Calculated properties

Calculations on La2AlTe [P4/mmm, no. 123] with LDA yield a V/N of 31.3 A^3/atom.
Calculations on CdGaAsTe [R3m] with r2SCAN (remark: without LO-TO splitting) yield an ω_max(Γ) of 221 cm^-1.
With HSE12, we obtain for Ti2V3Mn [R-3m, no. 166] a calculated band gap Eg of 0.00 eV.
With r2SCAN, we obtain for V2SiO5 [I41/amd] (-4.5% uniaxial strain along [001]) a unit-cell parameter a of 5.425 Å, a cell length c of 11.86 Å, a crystallographic density Dx of 3.996 g/cm3, an average nearest-neighbor distance of 1.764 Å, a shortest O–neighbor distance in the first coordination shell of 1.621 Å and a longest O–neighbour distance in the first coordination sphere of 2.009 Å.
Calculations on AlSbO4 [Cmcm] with SevenNet-l3i5 (machine-learned potential) yield a ΔHf of -1.84 eV per atom.
Calculations on Al2Ga2SbAs3 [Pmm2, no. 25] (+0.75% (001) biaxial strain) with PBEsol yield a frequency of the lowest Γ-point optical mode (negative values denote imaginary frequencies) of 54.13 cm^-1.
Calculations on Ta5V [P4/mmm, no. 123] with OFR2 yield a V/N of 17.1 A^3/atom.
Calculations on Ga7P2As5 [R3m] with PET-OMAD-S (machine-learned potential) yield a ΔHf of -0.33 eV per atom.